Computed values

Calculations on Fe2MnAl [P4mm] with r2SCAN meta-GGA yield a reflectance (450 nm) of 53 %, a reflectance (550 nm) of 55 %, a reflectance (633 nm) of 54 % and a reflectance (650 nm) of 54 %.
With r2SCAN meta-GGA, we obtain for RbAgSO4 [P31c] a formation energy of -1.50 eV/atom.
Calculations on Zr2PTe [R3m] with r2SCAN meta-GGA yield a resistivity times mean free path along worst axis of 14.6 ×10⁻¹⁶ Ω m².
Calculations on TlHIBr [R3m] with r2SCAN+rVV10 yield an electron mass (in the ab plane) of 0.55 m_e and an electron mass (along c) of 0.56 m_e.
Calculations on YScIr2Ga4 [Amm2] with r2SCAN meta-GGA yield a unscreened plasma energy of free electrons of 4.69 eV, a least unscreened plasma energy over polarisations of 4.27 eV, a lowest plasmon of 16.18 eV, a plasmonic quality −ε1/ε2 at 633 nm of 0.20, a sunlight absorbed by an opaque piece of 42 % and a daylight through a 10 nm film of 31 %.
Calculations on ScWC2 [R-3m] with r2SCAN meta-GGA yield a unscreened plasma energy of free electrons of 5.19 eV, a least unscreened plasma energy over polarisations of 4.98 eV, a lowest plasmon of 22.60 eV, a sunlight absorbed by an opaque piece of 50 %, a daylight through a 10 nm film of 31 % and a width of hyperbolic range of 0.00 eV.
Calculations on BaPdAu [P-6m2] with r2SCAN meta-GGA yield a permittivity at 633 nm (ε1) of 4.0 and a permittivity at 633 nm (ε2) of 10.
With r2SCAN+U, we obtain for Fe2In2O7 [Fd-3m] a formation energy of -1.54 eV/atom.
Calculations on MgGa2Al3 [C2/m] with r2SCAN meta-GGA yield a states at the Fermi level of 0.37 per eV per atom.
Calculations on Tl3YBi2S6 [C2/m] with r2SCAN+rVV10 shifted to the HSE06 gap yield a refractive index at long wavelengths of 3.15, an electronic permittivity of 9.95, a refractive index at 589 nm of 3.79, a birefringence at long wavelengths of 0.043, a birefringence at 589 nm of 0.030 and an onset of direct absorption at 1 per μm of 2.11 eV.
Calculations on LiAgBi2S4 [P2/m] with r2SCAN + spin-orbit coupling yield a valence spin splitting of 0.00 meV, a valence spin splitting coefficient α of 0.00 eV Å, a conduction spin splitting of 0.00 meV and a conduction spin splitting coefficient α of 0.00 eV Å.
Calculations on hexagonal Ge2Sb2Te5 [P-3m1] with r2SCAN+rVV10 yield a permittivity at 633 nm (ε1) of -5.2 and a permittivity at 633 nm (ε2) of 52.
With r2SCAN meta-GGA, we obtain for YFe2B6 [Immm] a net magnetic moment of 0.00 μB/atom.
With HSE06 hybrid DFT, we obtain for InWOF2 [P4/mmm] a calculated band gap of 0.34 eV.
With r2SCAN meta-GGA, we obtain for Li3Sc3TiSe8 [R-3m] a formation energy of -1.71 eV/atom.
With r2SCAN meta-GGA, we obtain for Sr2AgGe3 [Fmmm] an elastic constant (C44) of 29.1 GPa, an elastic constant (C55) of 49.2 GPa and an elastic constant (C66) of 29.1 GPa.